Mg2Ga2Se2S3 in P-3m1 was studied in DFT (r2SCAN), where its ε_elec from r2SCAN equals 5.60.

Within DFT (r2SCAN), Ga₄GeS₄ in I4̄ is found to have an ε_elec from r2SCAN of 7.04.

Within DFT (r2SCAN), NaSbBr₂F₂ in P1̄ is found to have an ε_elec from r2SCAN of 3.55.

Within DFT (r2SCAN), Sc2(CN2)3 in R-3c is found to have an ε_elec from r2SCAN of 4.33.

ScTeBr in Pmmn was studied in DFT (r2SCAN), where its ε_elec from r2SCAN equals 7.27.

brannerite-type ZnV₂O₆ was studied in DFT (r2SCAN), where its ε_elec from r2SCAN equals 5.63.

Within DFT (r2SCAN), Ga₆S₇ in P3̄m1 is found to have an ε_elec from r2SCAN of 5.66.

Within DFT (r2SCAN), KC₂N₃ in P2/c is found to have an ε_elec from r2SCAN of 3.13.